Simulation summary

At the PBEsol level, the band of the symmetric N-H stretch of weakly hydrogen-bonded NH2 bonded to Si (one mode per cell) at the reacting site after the step N-H* + RuCp2 → N-Ru(C5H5)* + CpH on β-Si3N4(0001) with 6.0 NH2 and 6.0 NH per nm² (1.5 nm² cell) (remark: the product may have lower forms) shows a d$_{avg}$ of the bonds involved in the stretching mode of 1.026 Å. According to rev-vdW-DF2, the band of the Al-O stretch of OH bonded to two Al (one mode per cell) at the reacting site after the step O-H* + O-SiMe2(NMe2)* → (O)2SiMe2* + HNMe2 (earlier: SiMe2(NMe2)2 binds at O-H and loses NMe2 as HNMe2) on hydroxylated α-Al2O3(0001), with 15.3 bridging OH per nm² (1.4 nm² cell) (remark: the product may have lower forms) has a d$_{avg}$ of the bonds involved in the stretching mode of 1.825 Å. According to rev-vdW-DF2, the band of the C-C stretch of CH3 bonded to C (mixed with the N-C stretch of CH2 bonded to C and N; the lower in wavenumber of 2 such; one mode per cell) at the reacting site after the step O-H* + Hf(NEtMe)4 → O-Hf(NEtMe)3* + HNEtMe on α-cristobalite SiO$_2$(101) with a single-silanol density of 4.9 nm⁻² (computational cell 1.6 nm² in area) (remark: the product may have lower forms) has a d$_{avg}$ of the bonds involved in the stretching mode of 1.529 Å. At the PBEsol level, the band of the symmetric N-C stretch of CH3 bonded to N (one mode per cell) at the reacting site before the step SiMe3* → SiMe2* + Me* (earlier: SiMe3(NMe2) dissociates at its bond to NMe2) on pristine Ru(0001) (computational cell 1.0 nm² in area) shows a d$_{avg}$ of the bonds involved in the stretching mode of 1.456 Å. At the r2SCAN+rVV10 level, the band of the Al-C stretch of CH3 bonded to Al (mixed with the skeletal bend at Al bonded to two C and two O; rock of CH3 bonded to Al; one mode per cell) at the reacting site after the step O-H* + AlMe3 → O-AlMe2* + CH4 on hydroxylated ($\bar{1}$11)-oriented monoclinic HfO$_2$ surface with 2.3 × 10¹⁴ terminal and 2.3 × 10¹⁴ bridging OH per cm² (computational cell 1.3 nm² in area) (remark: the product may have lower forms) shows a d$_{avg}$ of the bonds involved in the stretching mode of 1.953 Å, a longitudinal Cartesian force constant between the bonded atoms of 12.3 eV/Å² and a participation of the named motion in the band of 36 %. According to r2SCAN+rVV10, the band of the symmetric Mo-O stretch of O bonded to Mo and Rh (one mode per cell) at the reacting site before the step MoO2Cl* → MoO2* + Cl* (earlier: MoO2Cl2 dissociates at its bond to Cl) on bare Rh(111) (1.0 nm² cell) has a d$_{avg}$ of the bonds involved in the stretching mode of 1.761 Å and a longitudinal Cartesian force constant between the bonded atoms of 31.4 eV/Å². At the r2SCAN+rVV10 level, the band of the O-H stretch of hydrogen-bonded OH bonded to two Zr (the lower in wavenumber of 2 such; one mode per cell) at the reacting site after the step O-H* + SiMe3(NMe2) → O-SiMe3* + HNMe2 on hydroxylated (001)-oriented monoclinic ZrO$_2$ surface with 7.5 × 10¹⁴ bridging OH/cm² (computational cell 1.1 nm² in area) (remark: the product may have lower forms) shows a d$_{avg}$ of the bonds involved in the stretching mode of 0.984 Å, a longitudinal Cartesian force constant between the bonded atoms of 39.1 eV/Å² and a H···O hydrogen bond distance of 1.86 Å. At the rev-vdW-DF2 level, the band of the C-C stretch of CH3 bonded to C (mixed with the N-C stretch of CH2 bonded to C and N; the 3rd highest in wavenumber of 3 such; one mode per cell) at the reacting site after the step Hf(NEtMe)4 → Hf(NEtMe)3* + NEtMe* on bare Ge(100), with buckled dimers (p(2×2)) (1.3 nm² cell) (remark: the product may have lower forms) shows a d$_{avg}$ of the bonds involved in the stretching mode of 1.533 Å.